Relaxed structures from a DFT study of a vacancy of O at the 180° domain wall on (010) in polar orthorhombic (Pca21) Hf0.5Zr0.5O2

They can include metastable forms and reference structures, such as a clean host or a free molecule. Learned potentials proposed many of the starting structures, and made any amorphous part.

The defect with the wall at one place (Hf36O143Zr36), relaxed in r2SCAN+rVV10:
215
Lattice="5.0963 5.1984 0 -5.0963 5.1984 0 -0.0008 0.0003 45.0841" pbc="T T T"
O 1.223 3.751 -0.004
O -1.304 4.038 0.015
O 3.792 4.038 0.015
O -3.873 6.26 0.021
O 1.224 6.261 0.021
O 1.224 8.949 -0.004
Hf 0.006 2.53 1.2
Zr -2.503 5.285 1.223
Zr 2.593 5.285 1.223
Hf 0.006 7.728 1.2
O 1.751 1.931 2.214
O 1.751 7.129 2.214
O -0.794 5.996 2.253
O 4.302 5.995 2.253
O -0.89 3.432 2.776
O -3.44 4.495 2.824
O 1.657 4.495 2.824
O -0.89 8.63 2.776
Zr -2.615 2.769 3.857
Zr 2.481 2.769 3.857
Hf -0.068 5.077 3.875
Hf -0.068 10.276 3.875
O -1.315 1.428 4.847
O -3.878 6.425 4.843
O 1.218 6.425 4.843
O -1.314 6.626 4.847
O 1.22 3.836 5.223
O -1.311 4.014 5.221
O 3.785 4.014 5.221
O 1.22 9.035 5.223
Hf -0.051 2.465 6.195
Zr -2.598 5.382 6.202
Zr 2.499 5.382 6.202
Hf -0.051 7.664 6.195
O 1.79 1.964 7.163
O -0.747 5.931 7.189
O 4.349 5.931 7.189
O 1.79 7.162 7.163
O -0.755 3.334 7.879
O -3.314 4.562 7.905
O 1.782 4.562 7.905
O -0.755 8.533 7.879
Zr -2.608 2.789 8.868
Zr 2.488 2.789 8.868
Hf -0.061 5.06 8.876
Hf -0.061 10.258 8.876
O 1.211 1.252 9.824
O -1.321 1.403 9.826
O 1.211 6.45 9.824
O -1.321 6.601 9.827
O 1.212 3.852 10.239
O -1.321 4.001 10.237
O 3.776 4.001 10.237
O 1.212 9.05 10.239
Hf -0.059 2.459 11.185
Zr -2.607 5.389 11.192
Zr 2.49 5.389 11.192
Hf -0.059 7.658 11.185
O 1.792 1.968 12.151
O -0.745 5.928 12.177
O 4.353 5.927 12.177
O 1.793 7.167 12.15
O -0.742 3.328 12.878
O -3.302 4.568 12.905
O 1.795 4.569 12.905
O -0.741 8.526 12.879
Zr -2.605 2.791 13.86
Zr 2.493 2.79 13.861
Hf -0.057 5.06 13.868
Hf -0.056 10.258 13.868
O 1.216 1.25 14.823
O -1.319 1.404 14.819
O 1.213 6.451 14.819
O -1.32 6.603 14.822
O 1.214 3.847 15.23
O -1.319 4.006 15.224
O 3.778 4.005 15.228
O 1.215 9.048 15.233
Hf -0.061 2.461 16.175
Zr -2.606 5.384 16.19
Zr 2.49 5.388 16.186
Hf -0.059 7.661 16.179
O 1.759 1.948 17.175
O -0.768 5.943 17.182
O 4.329 5.94 17.185
O 1.77 7.155 17.163
O -0.758 3.341 17.848
O -3.307 4.567 17.899
O 1.792 4.553 17.88
O -0.749 8.539 17.861
Hf -0.039 5.06 18.848
Zr -2.582 2.778 18.857
Zr 2.515 2.775 18.852
Hf -0.041 10.271 18.859
O -1.292 6.617 19.844
O -1.293 1.435 19.854
O -3.877 6.414 19.905
O 1.233 6.413 19.856
O 1.228 3.792 20.179
O -1.298 4.053 20.187
O 3.786 4.05 20.189
O 1.216 8.985 20.206
Hf -0.039 2.484 21.215
Zr -2.617 5.352 21.205
Zr 2.479 5.355 21.194
Hf -0.091 7.683 21.184
O 4.12 6.095 22.322
O 1.533 7.005 22.312
O -1.063 6.13 22.394
O -0.887 3.451 22.747
O 1.641 4.395 22.735
O -0.875 8.65 22.749
O -3.421 4.534 22.801
Zr -2.508 2.663 23.823
Hf 0.005 5.134 23.837
Zr -2.516 7.809 23.76
Hf -0.005 10.35 23.838
O -1.309 1.449 25.04
O 1.235 3.636 24.992
O -1.301 4.127 25.043
O 3.788 4.123 25.044
O -3.865 6.336 25.033
O 1.224 6.322 25.048
O 1.227 8.847 25.01
O -1.314 6.637 25.061
Hf -0.077 2.666 26.23
Zr 2.43 5.08 26.249
Hf -0.096 7.863 26.23
Zr -2.667 5.098 26.257
O -1.829 3.262 27.241
O 0.709 4.393 27.273
O -1.831 8.46 27.253
O 0.712 9.597 27.277
O 0.81 1.759 27.803
O 0.797 6.963 27.811
O -1.745 5.889 27.865
O 3.352 5.892 27.854
Hf -0.015 0.113 28.902
Hf -0.012 5.311 28.903
Zr -2.561 7.615 28.894
Zr 2.532 7.617 28.882
O 1.233 3.763 29.873
O -1.298 3.962 29.872
O 3.798 3.963 29.875
O 1.233 8.961 29.874
O -3.867 6.374 30.25
O -1.302 1.354 30.25
O 1.231 6.374 30.25
O -1.299 6.549 30.256
Hf -0.031 2.724 31.223
Zr -2.579 5.004 31.23
Zr 2.517 5.006 31.231
Hf -0.028 7.923 31.224
O -1.87 3.226 32.193
O 0.667 4.456 32.218
O -1.87 8.424 32.193
O 0.668 9.654 32.219
O 0.674 1.855 32.907
O -1.864 5.825 32.934
O 3.234 5.826 32.934
O 0.675 7.053 32.908
Hf -0.021 0.13 33.905
Hf -0.021 5.328 33.904
Zr -2.57 7.6 33.896
Zr 2.526 7.6 33.898
O 1.24 3.786 34.857
O -1.293 3.939 34.855
O 3.804 3.94 34.855
O 1.24 8.984 34.857
O -1.293 1.341 35.267
O -3.857 6.385 35.265
O 1.239 6.385 35.264
O -1.293 6.539 35.266
Hf -0.021 2.729 36.215
Zr -2.57 5.001 36.222
Zr 2.526 5.001 36.222
Hf -0.021 7.927 36.215
O -1.862 3.228 37.188
O 0.675 4.454 37.215
O -1.862 8.426 37.188
O 0.675 9.652 37.215
O 0.666 1.857 37.903
O -1.871 5.825 37.929
O 3.225 5.826 37.928
O 0.666 7.056 37.903
Hf -0.032 0.125 38.895
Hf -0.032 5.323 38.895
Zr -2.581 7.605 38.889
Zr 2.515 7.605 38.889
O 1.229 3.774 39.873
O -1.302 3.953 39.871
O 3.794 3.953 39.871
O 1.229 8.972 39.873
O -1.301 1.365 40.249
O -3.865 6.36 40.245
O 1.231 6.36 40.245
O -1.301 6.564 40.249
Hf -0.014 2.711 41.216
Zr -2.564 5.02 41.234
Zr 2.533 5.02 41.234
Hf -0.014 7.91 41.216
O -1.734 3.297 42.272
O 0.813 4.353 42.32
O -1.734 8.496 42.272
O 0.813 9.552 42.32
O 0.713 1.79 42.838
O 0.713 6.989 42.838
O -1.832 5.86 42.877
O 3.264 5.86 42.877
Zr 2.419 2.505 43.867
Hf -0.09 5.258 43.89
Hf 5.006 5.258 43.89
Zr 2.419 7.704 43.867
O -1.309 1.529 45.07
O -1.309 6.727 45.07

The defect with the wall at one place (Hf36O143Zr36), relaxed in r2SCAN+rVV10:
215
Lattice="5.0963 5.1984 0 -5.0963 5.1984 0 -0.0008 0.0003 45.0841" pbc="T T T"
O 1.221 3.751 -0.004
O -1.307 4.038 0.015
O 3.789 4.038 0.015
O -3.873 6.26 0.022
O 1.223 6.261 0.022
O 1.221 8.949 -0.004
Hf 0.004 2.53 1.202
Zr -2.505 5.284 1.225
Zr 2.592 5.284 1.225
Hf 0.004 7.728 1.202
O 1.749 1.93 2.215
O 1.748 7.129 2.215
O -0.796 5.996 2.254
O 4.3 5.996 2.254
O -0.894 3.432 2.776
O -3.444 4.494 2.824
O 1.652 4.494 2.825
O -0.894 8.631 2.776
Zr -2.619 2.769 3.86
Zr 2.478 2.769 3.859
Hf -0.072 5.077 3.877
Hf -0.072 10.275 3.878
O -1.317 1.428 4.848
O -3.881 6.424 4.844
O 1.215 6.425 4.845
O -1.317 6.627 4.848
O 1.216 3.836 5.224
O -1.315 4.014 5.222
O 3.781 4.014 5.222
O 1.216 9.035 5.224
Hf -0.055 2.465 6.198
Zr -2.602 5.383 6.204
Zr 2.495 5.382 6.204
Hf -0.055 7.664 6.198
O 1.786 1.964 7.164
O -0.751 5.931 7.19
O 4.346 5.931 7.19
O 1.786 7.163 7.164
O -0.76 3.334 7.88
O -3.32 4.562 7.907
O 1.777 4.562 7.907
O -0.76 8.533 7.881
Zr -2.614 2.789 8.871
Zr 2.483 2.789 8.871
Hf -0.066 5.06 8.879
Hf -0.066 10.258 8.879
O 1.206 1.252 9.825
O -1.327 1.403 9.827
O 1.206 6.451 9.825
O -1.327 6.601 9.827
O 1.206 3.853 10.24
O -1.327 4.001 10.238
O 3.769 4.001 10.239
O 1.206 9.051 10.24
Hf -0.065 2.46 11.187
Zr -2.612 5.39 11.195
Zr 2.484 5.391 11.195
Hf -0.065 7.658 11.187
O 1.79 7.17 12.149
O 1.788 1.971 12.15
O -0.748 5.927 12.177
O 4.349 5.926 12.176
O -0.748 3.327 12.881
O -3.309 4.571 12.908
O 1.787 4.571 12.908
O -0.748 8.527 12.882
Zr -2.615 2.793 13.864
Zr 2.482 2.793 13.863
Hf -0.067 5.059 13.872
Hf -0.066 10.258 13.871
O 1.206 1.256 14.819
O -1.329 1.401 14.816
O 1.204 6.455 14.814
O -1.331 6.601 14.817
O 1.204 3.853 15.236
O -1.33 4.001 15.229
O 3.767 4.001 15.231
O 1.204 9.055 15.236
Hf -0.069 2.458 16.178
Zr -2.614 5.392 16.187
Zr 2.482 5.392 16.187
Hf -0.067 7.66 16.177
O 1.786 7.172 17.14
O 1.774 1.963 17.163
O -0.748 5.926 17.158
O 4.349 5.923 17.164
O -0.759 3.329 17.864
O -3.307 4.582 17.908
O 1.788 4.567 17.897
O -0.749 8.53 17.873
Zr -2.623 2.794 18.857
Zr 2.485 2.793 18.865
Hf -0.069 5.052 18.85
Hf -0.062 10.261 18.865
O -1.333 1.4 19.794
O 1.198 6.449 19.803
O -1.327 6.588 19.787
O 1.199 1.256 19.879
O 1.201 3.845 20.219
O -1.326 4.001 20.214
O 3.765 4.009 20.21
O 1.194 9.041 20.224
Hf -0.078 2.461 21.163
Zr -2.606 5.391 21.183
Zr 2.471 5.391 21.158
Hf -0.094 7.653 21.159
O 4.323 5.931 22.148
O 1.765 7.148 22.146
O -0.759 5.92 22.164
O 1.768 4.492 22.836
O -0.752 3.317 22.859
O -3.299 4.592 22.88
O -0.746 8.525 22.85
Zr 2.492 2.75 23.805
Zr -2.6 2.777 23.836
Hf -0.048 5.05 23.843
Hf -0.048 10.275 23.824
O -1.309 1.418 24.811
O -3.867 6.442 24.789
O 1.227 6.419 24.804
O -1.307 6.605 24.811
O 1.224 3.811 25.178
O -1.313 4.026 25.193
O 3.783 4.028 25.171
O 1.218 9.021 25.186
Hf -0.07 7.674 26.149
Hf -0.067 2.479 26.156
Zr -2.615 5.368 26.173
Zr 2.488 5.354 26.169
O 1.651 1.886 27.206
O 1.653 7.087 27.204
O -0.896 6.031 27.258
O 4.207 6.029 27.253
O -0.795 3.393 27.778
O -3.346 4.524 27.814
O 1.746 4.522 27.812
O -0.8 8.595 27.768
Zr -2.506 2.68 28.803
Zr 2.593 2.68 28.805
Hf 0.006 5.126 28.828
Hf 0.007 10.324 28.827
O -1.305 1.435 30.015
O 1.225 3.658 30.008
O -1.308 4.125 30.042
O 3.788 4.123 30.039
O -3.873 6.347 30.032
O 1.223 6.347 30.033
O -1.305 6.635 30.016
O 1.224 8.856 30.007
Hf -0.09 2.657 31.221
Zr -2.676 5.101 31.244
Zr 2.421 5.101 31.243
Hf -0.089 7.855 31.222
O -1.832 3.259 32.236
O -1.832 8.458 32.235
O 0.713 4.389 32.274
O 0.712 9.587 32.274
O 0.81 1.754 32.792
O -1.737 5.894 32.842
O 3.36 5.894 32.841
O 0.81 6.953 32.793
Hf -0.015 0.11 33.895
Hf -0.015 5.308 33.895
Zr -2.565 7.619 33.878
Zr 2.531 7.619 33.878
O 1.23 3.758 34.87
O -1.302 3.965 34.866
O 3.794 3.965 34.866
O 1.23 8.957 34.869
O -1.304 1.356 35.241
O -3.869 6.37 35.238
O 1.227 6.37 35.239
O -1.304 6.554 35.24
Hf -0.032 2.721 36.218
Zr -2.581 5.008 36.225
Zr 2.515 5.008 36.225
Hf -0.032 7.92 36.218
O -1.859 3.234 37.194
O 0.679 4.447 37.22
O -1.859 8.432 37.195
O 0.679 9.646 37.22
O 0.679 1.848 37.892
O -1.859 5.833 37.918
O 3.237 5.833 37.918
O 0.679 7.046 37.892
Hf -0.032 0.122 38.895
Hf -0.032 5.321 38.895
Zr -2.581 7.607 38.889
Zr 2.515 7.607 38.889
O 1.227 3.771 39.874
O -1.304 3.956 39.872
O 3.792 3.956 39.872
O 1.227 8.97 39.874
O -1.303 1.366 40.246
O -3.866 6.358 40.243
O 1.23 6.359 40.243
O -1.302 6.565 40.246
Hf -0.016 2.71 41.218
Zr -2.566 5.021 41.236
Zr 2.53 5.021 41.236
Hf -0.016 7.909 41.218
O -1.737 3.296 42.271
O 0.81 4.354 42.321
O -1.736 8.495 42.272
O 0.81 9.552 42.321
O 0.713 1.79 42.838
O 0.713 6.988 42.838
O -1.832 5.86 42.877
O 3.264 5.86 42.877
Zr 2.418 2.505 43.869
Hf -0.09 5.258 43.893
Hf 5.005 5.258 43.892
Zr 2.418 7.704 43.869
O -1.31 1.528 45.071
O -1.309 6.727 45.071
